Simulation summary

the reaction acac* → CH3C(O)CHC(CH2)O* + H* on Si-terminated NiSi2(111) (acac: acetylacetonate) was studied in harmonic transition-state theory on r²SCAN+rVV10//rev-vdW-DF2 (remark: the same calculation in rev-vdW-DF2 missed its lab check on barriers), where its log10 of the forward rate coefficient in s⁻¹ at 200 °C equals 7.1, its log10 of the forward rate coefficient in s⁻¹ at 300 °C equals 8.0, its log10 of the forward rate coefficient in s⁻¹ at 400 °C equals 8.5 and its log10 of the backward rate constant in site⁻¹ s⁻¹ at 300 °C and unit coverages equals 7.5.

Within DFT (LDA), polar orthorhombic (Pca21) HfO2 with Mn on 6.25% of the cation sites and compensating vacancies on 3.12% of the O sites (stress-free, one quasi-random Hf30Mn2O62 cell, uniform polarization reversal with the polar and spacer layers swapping roles) (remark: not checked against measurements) is found to have a ΔE_sw (switching barrier) of 70.2 meV per formula unit, an energy of the polarization-reversed state with respect to the starting state, for a fixed dopant arrangement of 40.7 meV per formula unit and a spontaneous polarisation along c, taken as half the switched charge of 51.4 μC/cm².

A substitutional S impurity neighboring a substitutional Al impurity in Si (elemental silicon) (charge 0, spin 1/2, about Cs symmetry, nucleus: Si with 1 S at 2.30 Å and 3 Si at 2.34 to 2.38 Å, 4.16 Å from the atom with the most spin, mean of 2 alike) was studied in hybrid DFT (HSE06) (remark: the isotropic part lacks core polarization), where its eigenvalue of A(²⁹Si) closest to zero equals 0.00 MHz, its intermediate-magnitude principal value of the ²⁹Si hyperfine tensor equals -0.07 MHz and its largest-magnitude principal value of the ²⁹Si hyperfine tensor equals -11.6 MHz.

the reaction 5/2 AlH3(N(CH3)3)(g) + 1/3 [MoF5]3(g) → Mo(s) + 5/2 AlHF2(g) + 5/2 N(CH3)3(g) + 5/2 H2(g) was studied in optB88-vdW//rev-vdW-DF2 (remark: this method missed its lab check, putting depositions too far uphill), where its reaction energy without zero-point or thermal corrections equals -3.83 eV, its reaction free energy at 200 °C with each gas at 1 bar equals -7.19 eV, its reaction free energy at 300 °C with each gas at 1 bar equals -7.84 eV and its reaction free energy at 400 °C with each gas at 1 bar equals -8.48 eV.

Randomly distributed substitutional Sc on Si sites in ScSi (scandium monosilicide) (Cmcm) (12% of Si sites, equivalent to 6.2 per 100 total lattice sites) was studied in DFT (PBEsol), where its calculated density equals 3.39 g cm⁻³ and its volume dilatation referred to a perfect lattice of as many sites (uncertain by no less than 0.5 percentage points) equals 4.1 %.

Within HSE06 + Boltzmann transport with a constant mean free path, La₃Ni₂B₂N₃ (I4/mmm) (crystal structure from r2SCAN) (remark: the same calculation in r2SCAN missed its lab check; so anisotropic that a polycrystal's value can lie far from the mean) is found to have an apparent carrier density 1/(e·abs(⟨R_H⟩)) at 295 K of 1.94 ×10²² cm⁻³ and a μ_H(295 K) per nm of mean free path of 2.12 cm² V⁻¹ s⁻¹.

Within DFT (r2SCAN), wurtzite Al₀.₇₅Sc₀.₂₅N alloyed with Be at 8.33% of the metal sites and O at 8.33% of the non-metal sites (relaxed lattice parameters and positions (zero stress), one Al₃₂Sc₁₂Be₄N₄₄O₄ SQS, no configurational averaging) (remark: the same calculation in r2SCAN+rVV10 missed its lab check) is found to have an optical dielectric constant normal to the c-axis of 4.62 and an ε_∞,∥ of 4.86.

Within PBEsol on r²SCAN geometries, one excess Cs atom in methyl-terminated silicate glass (SiCOH) having 2 methyl groups per 3 Si atoms (net charge +1, mean of the cells) (remark: not checked against measurements; the glass is a bond-switching model) is found to have an activation barrier for moving 10 Å from the ground-state site of 0.83 eV.

V lattice-matched in-plane to an Pd(100) substrate was studied in rev-vdW-DF2 (remark: the same calculation in r2SCAN+rVV10 missed its lab check on wetting), where its ΔE per atom for adding monolayer 1 from unstrained bulk metal (< 0 for wetting) equals 0.42 eV, its incremental formation energy per atom of layer 2 vs. unstrained bulk metal equals -0.37 eV, its incremental formation energy per atom of layer 3 vs. unstrained bulk metal equals 0.17 eV, its surface energy change Δγ at 1 ML, with the film metal referenced to its bulk equals 0.87 J m-2 and its energy per film atom to move the first monolayer from on top of the substrate to just below its top layer equals -1.45 eV.

Within DFT (r2SCAN), an O atom (bonded to 1 In, 2 Ga and 1 Zn; 3.15 Å from the defect) at an O vacancy holding one H (charge +1; as H on metal; the missing O was bonded to 2 In and 2 Ga; nearest metals Ga at 1.9 Å, In at 2.2 Å, Ga at 2.6 Å, In at 2.8 Å and In at 3.5 Å) in a-InGaZnO₄ cooled at a rate of 270 × 10¹² K/s (remark: not checked against measurements; a learned potential made the glass; without the cell's charged background, about 0.2 eV higher per unit of positive charge; with the core hole its sign may differ) is found to have a ΔE_B(O 1s, initial state) with respect to the pristine-film O average of 0.53 eV and an initial-state ΔBE(O 1s) vs. the same atom without the defect of 0.16 eV.

A freestanding 1.13-nm-thick (110)-oriented thin film of CoSi₂ (cobalt disilicide) (Fm3̄m) (slab of 6 atomic layers, ordered F adlayer (5 atoms/nm²) on the top surface) was studied in RPBE on rescaled r²SCAN geometries, where its density of states at the Fermi energy per conductor atom equals 0.447 states/(eV atom).

Within r²SCAN+rVV10//rev-vdW-DF2, the reaction 2 Ir(acac)(CO)2(g) + 11 AlH3(N(CH3)3)(g) → Ir2Al9(s) + 2 AlH2(acac)(g) + 11 N(CH3)3(g) + 4 CO(g) + 29/2 H2(g) (acac: acetylacetonate) (remark: this method missed its lab check, putting depositions too far uphill) is found to have a reaction energy without zero-point or thermal corrections of -5.38 eV, a reaction free energy at 200 °C with each gas at 1 bar of -17.16 eV, a reaction free energy at 300 °C with each gas at 1 bar of -19.42 eV and a reaction free energy at 400 °C with each gas at 1 bar of -21.69 eV.